DFT results

Task: estimate the r2SCAN+rVV10 result for monoclinic Fe2SiO3Se [P2_1/c].
Answer: theoretical band gap 0.52 eV

Task: estimate the HSE06 result for Sr7Al6ZrO18 [R-3].
Answer: theoretical band gap 4.98 eV

Task: estimate the r2SCAN result for rhombohedral ScGaO [R-3].
Answer: theoretical band gap 0.00 eV

Task: estimate the r2SCAN result for Ba3La2Sb4 [P-1].
Answer: theoretical band gap 0.56 eV

Task: estimate the HSE06 result for BiTe3 [R-3m].
Answer: theoretical band gap 0.71 eV

Q: What does r2SCAN+U give for orthorhombic SrLaFe3O7 [Cmm2]?
A: The theoretical band gap is 2.85 eV.

Q: What does r2SCAN+rVV10 give for monoclinic Bi3GaSe6 [C2/m]?
A: The theoretical band gap is 1.20 eV.

Q: What does r2SCAN give for CsCuGeS4 [P42/mnm]?
A: The theoretical band gap is 1.15 eV.